DFT results

compound; symmetry; system; measured; theory; result
Mg8SnSi3O16; Pm; -; -; r²SCAN; "mass density 3.633 g cm⁻³; mean nearest-neighbour (NN) spacing 1.804 Å; a-axis lattice constant 4.863 Å; cell parameter along the b axis 5.997 Å; cell length c 10.24 Å; β angle of the conventional unit cell 90.14 °"
Ti3NbC2N2; R-3m; -; -; r²SCAN; "mass density 5.907 g cm⁻³; mean nearest-neighbour (NN) spacing 2.145 Å; a-axis lattice constant 3.061 Å; cell length c 29.99 Å; average Nb-site bond length (6 nearest neighbors) 2.214 Å"
sodium metaaluminate; P6_3/mmc; -; NaAlO2 (β, Pna21): density 2.693 g/cm³; HSE06; "mass density 3.073 g cm⁻³; mean nearest-neighbour (NN) spacing 1.970 Å; a-axis lattice constant 2.895 Å; cell length c 12.20 Å; average Na-site bond length (2 nearest neighbors) 2.078 Å"
rock-salt ScN; Fm-3m; -0.5% biaxial strain in the (001) plane; unstrained ScN (Fm-3m): density 4.298 g/cm³ (X-ray); r²SCAN; "mass density 4.301 g cm⁻³; mean nearest-neighbour (NN) spacing 2.244 Å; shortest bond length from N to its first coordination sphere 2.244 Å; maximum distance from N to its first-shell neighbors 2.261 Å; out-of-plane strain normal to (001) 0.267 %"
Nb1 Ru2 Zn1; Fm-3m; -; -; r²SCAN; "mass density 10.32 g cm⁻³; mean nearest-neighbour (NN) spacing 2.661 Å; a-axis lattice constant 6.145 Å; average Nb-site bond length (8 nearest neighbors) 2.661 Å"
I6 Mg1 Sn2; C2/m; -; -; r2SCAN+rVV10; "mass density 4.834 g cm⁻³; mean nearest-neighbour (NN) spacing 3.029 Å; a-axis lattice constant 18.80 Å; cell parameter along the b axis 4.347 Å; cell length c 8.779 Å; β angle of the conventional unit cell 101.5 °"
Hg5 S2 Te4 Zn1; Cm; -; -; r²SCAN; "mass density 7.345 g cm⁻³; mean nearest-neighbour (NN) spacing 2.619 Å; a-axis lattice constant 22.92 Å; cell parameter along the b axis 4.452 Å; cell length c 7.720 Å; β angle of the conventional unit cell 109.4 °"
Ba6 O15 Pd5; R32; -; -; r²SCAN; "mass density 6.656 g cm⁻³; mean nearest-neighbour (NN) spacing 2.148 Å; a-axis lattice constant 9.974 Å; cell length c 13.87 Å; average Pd-site bond length (6 nearest neighbors) 2.079 Å"
EuMgSb; I4/mmm; -; -; PBEsol; "mass density 6.205 g cm⁻³; mean nearest-neighbour (NN) spacing 3.120 Å; a-axis lattice constant 4.448 Å; cell length c 16.12 Å; average Eu-site bond length (9 nearest neighbors) 3.332 Å"
Sc4InSnC2; P-6m2; -; -; r²SCAN; "mass density 4.937 g cm⁻³; mean nearest-neighbour (NN) spacing 2.514 Å; a-axis lattice constant 3.362 Å; cell length c 15.03 Å; average Sc-site bond length (3 nearest neighbors) 2.292 Å"
C4 Mo2 Ta1 V3; P-3m1; -; -; r²SCAN; "mass density 8.315 g cm⁻³; mean nearest-neighbour (NN) spacing 2.073 Å; a-axis lattice constant 3.039 Å; cell length c 14.33 Å; average Mo-site bond length (3 nearest neighbors) 2.086 Å"
CrAl12; Im-3; -; -; PBEsol; "mass density 3.009 g cm⁻³; mean nearest-neighbour (NN) spacing 2.657 Å; a-axis lattice constant 7.458 Å; average Al-site bond length (11 nearest neighbors) 2.783 Å"
Fe6GaMg; P4/mmm; -; -; r²SCAN; "mass density 7.085 g cm⁻³; mean nearest-neighbour (NN) spacing 2.580 Å; a-axis lattice constant 3.698 Å; cell length c 7.355 Å; average Mg-site bond length (12 nearest neighbors) 2.637 Å"
KZr2PbO6; C2/c; -; -; r²SCAN; "mass density 4.912 g cm⁻³; mean nearest-neighbour (NN) spacing 2.104 Å; a-axis lattice constant 12.32 Å; cell parameter along the b axis 9.775 Å; cell length c 6.125 Å; β angle of the conventional unit cell 105.9 °"
Au4 Bi3 Ga3; P3m1; -; -; r²SCAN; "mass density 11.48 g cm⁻³; mean nearest-neighbour (NN) spacing 2.733 Å; a-axis lattice constant 4.454 Å; cell length c 13.68 Å; average distance from the Bi site to the atoms in its nearest-neighbour shell 3.148 Å"
C16H4F6P2O2; P-1; -; -; HSE06+D3; "mass density 1.831 g cm⁻³; mean nearest-neighbour (NN) spacing 1.304 Å; a-axis lattice constant 3.821 Å; cell parameter along the b axis 6.162 Å; cell length c 15.80 Å; average O-site bond length (2 nearest neighbors) 1.353 Å"